DFT results

AgCu3 (Imma, orthorhombic) by r²SCAN => mean Cu Bader volume 12.0 Å3, mean Ag Bader volume 15.8 Å3
Ba3P3I2 (Pnma) by r2SCAN+rVV10 => mean Ba Bader volume 28.0 Å3, mean P Bader volume 31.6 Å3, mean I Bader volume 49.5 Å3
ordered Ba0.8Ca0.2S (R-3m, rhombohedral) by r2SCAN+rVV10 => mean Ba Bader volume 27.2 Å3, mean Ca Bader volume 14.6 Å3, mean S Bader volume 36.4 Å3
CsAuNH3 (C2/c, monoclinic) by r²SCAN => mean Cs Bader volume 36.9 Å3, mean Au Bader volume 39.1 Å3, mean N Bader volume 19.0 Å3, mean H Bader volume 4.2 Å3